At the hybrid DFT (HSE06) level, AuIrTe₄ [P2/m, no. 10] shows a computed band gap Eg of 0.00 eV.
According to DFT (r2SCAN), Ba₂InO₃Br [P4/nmm, no. 129] has a ⟨V_Bader⟩(Ba) of 24.3 Å^3, a ⟨V_Bader⟩(In) of 12.4 Å^3, a ⟨V_Bader⟩(O) of 15.3 Å^3 and a ⟨V_Bader⟩(Br) of 34.9 Å^3.
At the r²SCAN+rVV10 level, AgV4S8 [Pm] shows an Ag-4d N(EF) per eV per Ag atom of 0.007, a V-3d N(EF) per eV per V atom of 0.42 and a S-3p N(EF) per eV per S atom of 0.036.
At the DFT (r2SCAN) level, Ti₂NiPtSn₂ [Pm, no. 6] shows an electron effective mass at 4° from the normal to the bc plane of 0.81 m_0, a conduction-band effective mass along b of 1.3 m_0 and an effective electron mass at 4° to the c direction of 1.8 m_0.
At the DFT (r2SCAN) level, AgTaS2 [P63/mmc] shows a reflectivity at 450 nm of 23 %, a reflectivity at 550 nm of 42 %, a reflectivity at 633 nm of 38 % and a reflectivity at 650 nm of 37 %.
At the r²SCAN+rVV10 shifted to the HSE06 gap level, CsPbCuS₂ [P2/c, no. 13] shows a refractive index along a* (λ = 589 nm) of 2.42, a b-axis refractive index at 589 nm of 2.89 and a refractive index n in the crystallographic c direction at λ = 589 nm of 2.91.
At the DFT (r2SCAN) level, LaPtO3 [Pbcm] shows a CBM effective mass of 2.70 m_0.
According to DFT (r2SCAN), CaPd₄Au₈ [I4/mmm, no. 139] has a D(EF) of 0.34 per eV per atom.
According to DFT (r2SCAN), W₃CoB₃ [Cmcm, no. 63] has a reflectivity at 450 nm of 53 %, a reflectivity at 550 nm of 57 %, a reflectivity at 633 nm of 58 % and a reflectivity at 650 nm of 58 %.
At the r²SCAN+rVV10 level, Cs₃Y₂I₉ [P6₃/mmc, no. 194] shows a rate of change of the band gap with pressure of -207 meV/GPa, a computed band-gap deformation potential dE_g/d ln V of 2.56 eV, a computed direct band gap deformation potential ∂Eg,dir/∂ln V of 2.56 eV and a bulk modulus of 12.4 GPa.
At the r²SCAN+rVV10 level, Cs₃Eu₂Cl₉ [P3̄m1, no. 164] shows a number of electrons in occupied 5p states per Cs atom of 6.0, a Cs 5p-band center vs. VBM (occupied states) of -6.19 eV, a number of electrons in occupied 5d states per Eu atom of 1.8, a number of electrons in occupied 4f states per Eu atom of 6.3, a Eu 4f-band center vs. VBM (occupied states) of -1.10 eV and a number of electrons in occupied 3p states per Cl atom of 5.5.
According to r²SCAN+rVV10, C₈H₁₂Cl₆CuN₄S₂ [P1̄, no. 2] has a number of electrons in occupied 1s states per H atom of 0.5, a H 1s-band center vs. VBM (occupied states) of -7.15 eV, a number of electrons in occupied 3p states per S atom of 3.7, a S 3p-band center vs. VBM (occupied states) of -3.86 eV, a number of electrons in occupied 3p states per Cl atom of 5.5 and a Cl 3p-band center vs. VBM (occupied states) of -2.15 eV.
According to DFT (r2SCAN), La₆Fe₂Zn [Immm, no. 71] has a D(EF) of 0.82 per eV per atom.
At the DFT (r2SCAN) level, Nb₃V₃Pt₂ [R32, no. 155] shows a D(EF) of 0.89 per eV per atom.
At the r²SCAN+U shifted to the HSE06 gap level, CoInGa₂O₆ [C2/c, no. 15] shows a static refractive index n(0) of 2.00, a high-frequency relative permittivity of 4.02, a real part of the complex refractive index at 589 nm of 2.08, a Δn(λ → ∞) of 0.202, a 589 nm birefringence of 0.259 and an Abbe number of 14.
According to r²SCAN+rVV10, Rb₂NaLuBr₆ [Fm3̄m, no. 225] has a minimum lutetium–bromine bond distance d_min of 2.71 Å, a minimum sodium–bromine bond distance d_min of 2.81 Å and a minimum rubidium–bromine bond distance d_min of 3.90 Å.